Calculated properties

DD-PBE0 on HSE06 geometries predicts that a F–N defect pair (F_O–N_O) in wurtzite ZnO [P6_3mc] (charge +1, spin 1/2, about Cs symmetry, nucleus: Zn with 3 O at 1.95 to 1.97 Å and 1 N at 2.03 Å, 2.03 Å from the atom with the most spin, mean of 2 alike) has a ⁶⁷Zn electric quadrupole coupling e²qQ/h of 14.0 MHz and a site spin magnetisation (Voronoi-cell integration) of 0.054 electrons.